crystal, system, theory, remark, shortest Se(adsorbate)-Ti(surface) bond length [Å]
H2Se adsorbed on bare C54-TiSi2(001), "coverage 0.64 per nm², intact", rev-vdW-DF2, "the thin slab distorts; the surface is metastable, as it has a lower form; at best metastable, as a reacted form is lower in r2SCAN+rVV10", 2.71